Simulation summary

Q: What does PET-OMAD-S (machine-learned potential) give for LaScPd2In2 in P-3m1?
A: The bulk modulus is 77 GPa.

Q: What does PET-MAD-S 1.6 (machine-learned potential) give for Hf2Au2InGa in R3m (1 + 1 superlattice)?
A: The energy of formation is -0.46 eV/atom.

Task: estimate the r2SCAN result for MoWCoNi in P4/mmm (periodic 2/2 multilayer).
Answer: net moment 0.28 μB/atom

Q: What does r2SCAN+D3(BJ) give for Zr2Sn2S4Se3Te in P3m1 (periodic 2/2 multilayer)?
A: The volume is 25.0 Å³/atom.

In the lab, Na0.5K0.5NbO3 (alloy, Amm2) shows a refractive index of 2.247 (film, at 670 nm, in the basal plane, 298 K, waveguide refractometry).
Q: What does EV93 give for KNaNb2O6 in P4mm (2 + 2 superlattice)?
A: The reflectance at 589 nm is 18.07 %, the refractive index at 589 nm is 2.479, the extinction coefficient at 589 nm is 0.000, the refractive index at 193 nm is 0.977 and the extinction coefficient at 193 nm is 0.722.

Task: estimate the r2SCAN result for Ba2ZrTiO6 in P4mm (periodic 2/2 multilayer).
Answer: mean electron mass 0.73 m_e

Q: What does HSE06 give for PdCuTe2Se2 in P2 (periodic 2/2 multilayer)?
A: The calculated band gap is 0.00 eV.

Task: estimate the r2SCAN result for Ta2AsP in Imm2 (periodic 3/3 multilayer).
Answer: energy of formation -0.81 eV/atom